Computed values

Calculations on In2AlP2As in I-4m2 with GFN1-xTB (tight binding) yield a highest zone-center phonon frequency of the computed cell of 366.1 cm⁻¹. With PET-MAD-S 1.6 (machine-learned potential), we obtain for ZnB2CSi in Pmn21 (remark: doubtful: it relaxed to a cell whose proportions differ from the given one's by over 8%) a highest zone-center phonon frequency of the computed cell of 1083 cm⁻¹.